Simulation summary

YScO3(100)/LaTaO4(100) by r²SCAN+rVV10 -> ideal work of separation 1.52 J/m2, shortest interfacial contact distance 2.30 Å, dipole-induced potential shift at the interface 0.728 eV
rhombohedral GeTe(11-20)/Li3TaO4(001) by r²SCAN+rVV10 -> ideal work of separation 0.508 J/m2, shortest interfacial contact distance 1.90 Å, dipole-induced potential shift at the interface 1.09 eV
AlInP2(100) [zincblende (110)]/hexagonal BN(0001) by r²SCAN+rVV10 -> ideal work of separation 0.278 J/m2, shortest interfacial contact distance 3.35 Å, dipole-induced potential shift at the interface 0.314 eV
ZnGeO3(0001)/Sb2Te2Se(0001) by r²SCAN+rVV10 -> ideal work of separation 0.476 J/m2, shortest interfacial contact distance 2.88 Å, dipole-induced potential shift at the interface 0.713 eV
body-centered cubic W(100)/Y4C5(110) by r²SCAN+rVV10 -> ideal work of separation 3.51 J/m2, shortest interfacial contact distance 2.00 Å, work function difference (W minus Y4C5) 0.730 eV
K3Sb(0001)/MoSe2(0001) by r²SCAN+rVV10 -> ideal work of separation 0.405 J/m2, shortest interfacial contact distance 3.33 Å, dipole-induced potential shift at the interface -2.14 eV
Sn(100)/FeAl3Si2(100) by r²SCAN+rVV10 -> ideal work of separation 1.24 J/m2, shortest interfacial contact distance 2.72 Å, work function difference (Sn minus FeAl3Si2) -0.580 eV
LaNi2(110)/Y2O3(110) by r²SCAN+rVV10 (remark: this method failed a lab check: work of separation) -> ideal work of separation 1.52 J/m2